hafnium silicide (Hf5Si3) [P63/mcm] by GGA-PBEsol => elastic shear modulus 93 GPa, Young's modulus 232 GPa
AcPt2Zn4 [P42/mnm] by r²SCAN => elastic shear modulus 26 GPa, Young's modulus 73 GPa
titanium vanadium germanide (Ti3V2Ge3) [P63/mcm] by r²SCAN => elastic shear modulus 90 GPa, Young's modulus 224 GPa
strontium nickel oxide (SrNi4O8) [R-3m] by r²SCAN => elastic shear modulus 51 GPa, Young's modulus 132 GPa
K2NiF4-type distrontium titanate by r²SCAN => elastic shear modulus 82 GPa, Young's modulus 207 GPa
Zr-Co-Ni compound Zr2CoNi [Amm2] by r²SCAN => elastic shear modulus 31 GPa, Young's modulus 87 GPa
zirconium gallium carbide (Zr3GaC4) [Pm-3m] by r²SCAN => elastic shear modulus 130 GPa, Young's modulus 323 GPa
HgGeTe [Imm2] by r²SCAN+rVV10 => elastic shear modulus 12 GPa, Young's modulus 34 GPa
chromium titanium vanadium sulfide (CrTiVS4) [Cm] by r²SCAN => elastic shear modulus 56 GPa, Young's modulus 136 GPa
copper magnesium gallium telluride (CuMgGaTe3) [C2221] by r²SCAN+rVV10 => elastic shear modulus 20 GPa, Young's modulus 54 GPa
ZnGa2GeN4 [Pmn21] by r²SCAN+rVV10 => elastic shear modulus 108 GPa, Young's modulus 274 GPa
Sr-Ag-Al compound Sr2AgAl3 [Cm] by r²SCAN => elastic shear modulus 27 GPa, Young's modulus 67 GPa
Sc-Zn-Ga compound Sc4Zn3Ga [R-3m] by r²SCAN => elastic shear modulus 52 GPa, Young's modulus 128 GPa
SmCuSb2 [P4/nmm] by GGA-PBEsol => elastic shear modulus 36 GPa, Young's modulus 94 GPa
LiCrP2O7 (lithium chromium diphosphate) [C2] by r²SCAN+U => elastic shear modulus 78 GPa, Young's modulus 196 GPa
K2S5 (dipotassium pentasulfide) [P212121] by r²SCAN+rVV10 => elastic shear modulus 9 GPa, Young's modulus 24 GPa
Na4IrO5 [I4] by r²SCAN => elastic shear modulus 34 GPa, Young's modulus 83 GPa
chalcopyrite LiInSe2 [I-42d] by r²SCAN => elastic shear modulus 15 GPa, Young's modulus 39 GPa
Mn3Sn2Ge [P6/mmm] by r²SCAN => elastic shear modulus 64 GPa, Young's modulus 157 GPa
Mo-Ru compound Mo4Ru [R-3m] by r²SCAN => elastic shear modulus 115 GPa, Young's modulus 303 GPa
TiSe2 (titanium(IV) selenide) [Fd-3m] by r²SCAN+rVV10 => elastic shear modulus 29 GPa, Young's modulus 72 GPa
ScMn6Si6 [P6/mmm] by r²SCAN => elastic shear modulus 127 GPa, Young's modulus 303 GPa
Ba4TiSn3Si12O36 [P312] by r²SCAN => elastic shear modulus 56 GPa, Young's modulus 146 GPa
LiAsF6·H2O [Imma] by r²SCAN+rVV10 => elastic shear modulus 21 GPa, Young's modulus 51 GPa